Computed values

TASK gives Hf-site Nb near the a-HfO₂/a-InGaZn₄O₇ interface (0.8 Å into the amorphous HfO2 from interface 1, at a site bonded to 5 O) (remark: one site in one model; shallow levels aren't counted; includes a wider rearrangement of the stack) a charge state stable throughout the band gap of amorphous InGaZn₄O₇ of 1 e.